Computed values

[r²SCAN+U] NiCrO3(SeO4) (P21, #4): calculated density = 3.39 g/cm3, decomposition energy (negative if stable) = 37 meV atom⁻¹
[r²SCAN+rVV10] TlGaO2 (I-42d, #122): calculated density = 8.09 g/cm3, decomposition energy (negative if stable) = 29 meV atom⁻¹, atomisation energy per atom = 4.35 eV atom⁻¹